First-principles data

ωB97M-V//ωB97X-D3(BJ) gives the gas-phase dissociation SnMeI3⁺ → SnI3 + CH3⁺ (remark: not checked against measurements) a dissociation energy (T = 0 K) of 3.43 eV.
ωB97M-V//ωB97X-D3(BJ) gives the gas-phase dissociation AlMe(CF3)⁺ (rearranged) → AlMe + CF3⁺ (remark: not checked against measurements) a dissociation energy (T = 0 K) of 5.00 eV.
ωB97M-V//ωB97X-D3(BJ) predicts that bond cleavage in isolated Se(CF₃)Cl⁻ giving SeCl⁻ + CF₃ (remark: not checked against measurements) has a dissociation energy (T = 0 K) of 2.22 eV.
ωB97M-V//ωB97X-D3(BJ) predicts that the unimolecular decomposition of the free NbOF₃ cation to F + NbOF₂⁺ (remark: not checked against measurements) has a dissociation energy (T = 0 K) of 2.89 eV.
ωB97M-V//ωB97X-D3(BJ) gives the gas-phase dissociation GeCl4(py)⁻ (in loosely held pieces) → GeCl3(py) + Cl⁻ (py: pyridine) (remark: not checked against measurements) a dissociation energy (T = 0 K) of 1.83 eV.
ωB97M-V//ωB97X-D3(BJ) gives the unimolecular decomposition of the free InCl₃(NH₃) cation to Cl + InCl₂(NH₃)⁺ (remark: not checked against measurements) a dissociation energy (T = 0 K) of 0.83 eV.
ωB97M-V//ωB97X-D3(BJ) gives the gas-phase dissociation TiMe2⁻ → TiMe + CH3⁻ (remark: not checked against measurements; spin-contaminated) a dissociation energy (T = 0 K) of 3.18 eV.
ωB97M-V//ωB97X-D3(BJ) predicts that the gas-phase dissociation PO(OH)⁺ → P(OH)⁺ + O (remark: not checked against measurements) has a dissociation energy (T = 0 K) of 4.53 eV.
ωB97M-V//ωB97X-D3(BJ) gives the gas-phase reaction SiCl₃(NH₃)⁻ (weakly bound complex) → SiCl₃⁻ + NH₃ (remark: not checked against measurements) a dissociation energy (T = 0 K) of 0.26 eV.
ωB97M-V//ωB97X-D3(BJ) predicts that the gas-phase fragmentation pathway [MnF]⁻ → [F]⁻ + Mn (remark: not checked against measurements) has a dissociation energy (T = 0 K) of 2.40 eV.
ωB97M-V//ωB97X-D3(BJ) predicts that gas-phase cleavage of NbO(NH₂)₃⁺ into NbO(NH₂)₂ and NH₂ with charge retention on NH₂ (remark: not checked against measurements) has a dissociation energy (T = 0 K) of 6.32 eV.
ωB97M-V//ωB97X-D3(BJ) gives loss of F⁻ from gaseous WH₂F⁻ to give WH₂ (remark: not checked against measurements) a dissociation energy (T = 0 K) of 3.54 eV.
ωB97M-V//ωB97X-D3(BJ) predicts that the gas-phase dissociation AsH2(NEtMe)⁺ → AsH(NEtMe)⁺ + H (remark: not checked against measurements; the ion is at best metastable) has a dissociation energy (T = 0 K) of 1.82 eV.
ωB97M-V//ωB97X-D3(BJ) predicts that the gas-phase dissociation InMe2(OPh)⁺ → InMe(OPh) + CH3⁺ (remark: not checked against measurements) has a dissociation energy (T = 0 K) of 5.34 eV.
ωB97M-V//ωB97X-D3(BJ) gives Pd(PF₃)⁺(g) → Pd(g) + PF₃⁺(g) (remark: not checked against measurements) a dissociation energy (T = 0 K) of 4.70 eV.
ωB97M-V//ωB97X-D3(BJ) predicts that the gas-phase dissociation InMe(NMe2)⁻ → InMe + NMe2⁻ (remark: not checked against measurements) has a dissociation energy (T = 0 K) of 2.18 eV.
ωB97M-V//ωB97X-D3(BJ) predicts that the unimolecular decomposition of the free GaH₂(NiPr₂) cation to H + GaH(NiPr₂)⁺ (remark: not checked against measurements) has a dissociation energy (T = 0 K) of 1.89 eV.
ωB97M-V//ωB97X-D3(BJ) gives the unimolecular decomposition of the free SeH(SiH₃) cation to H + Se(SiH₃)⁺ (remark: not checked against measurements) a dissociation energy (T = 0 K) of 3.19 eV.
ωB97M-V//ωB97X-D3(BJ) gives the gas-phase dissociation FeCp(SiH3)(CO)2⁻ → FeCp(CO)2⁻ + SiH3 (remark: not checked against measurements) a dissociation energy (T = 0 K) of 1.97 eV.
ωB97M-V//ωB97X-D3(BJ) gives the gas-phase dissociation SiI(NMe2)2⁺ → SiI(NMe2)⁺ + NMe2 (remark: not checked against measurements) a dissociation energy (T = 0 K) of 4.52 eV.
ωB97M-V//ωB97X-D3(BJ) gives the gas-phase dissociation B(CH2tBu)Cl2⁻ → BCl2 + CH2tBu⁻ (remark: not checked against measurements) a dissociation energy (T = 0 K) of 4.44 eV.
ωB97M-V//ωB97X-D3(BJ) predicts that the gas-phase dissociation Ti(NH2)(NMe2)⁺ → Ti(NH2)⁺ + NMe2 (remark: not checked against measurements; unsure, as CCSD(T) disagrees) has a dissociation energy (T = 0 K) of 3.64 eV.
ωB97M-V//ωB97X-D3(BJ) predicts that CH₂FCH₂⁺(g) dissociating from its rearranged geometry to C₂H₄⁺(g) and F(g) (parent molecule: 2-fluoroethyl radical) (remark: not checked against measurements) has a dissociation energy (T = 0 K) of 4.66 eV.
ωB97M-V//ωB97X-D3(BJ) gives the gas-phase dissociation Sc(SH)3⁺ → Sc(SH)2⁺ + SH (remark: not checked against measurements) a dissociation energy (T = 0 K) of 1.58 eV.